Calculated properties

Task: estimate the PET-MAD-S 1.6 (machine-learned potential) result for the (11-20) surface of SnSi3C4 (P3m1) (4.8 Å film).
Answer: surface energy γ 2.3 J/m²

Task: estimate the r2SCAN+D3(BJ)-ATM result for the NbLiO3(001) surface (C2/c) (4.9 Å thick) (remark: doubtful: it includes the strain energy of another functional's geometry).
Answer: surface energy γ 1.8 J/m²